Computed values

At the r²SCANh level, Ag<sub>3</sub>AuIn<sub>4</sub>O<sub>8</sub> (R-3m) shows a ΔE<sub>mix</sub> vs. R-3m AgInO<sub>2</sub> and R-3m AuInO<sub>2</sub> of -11.17 meV atom⁻¹.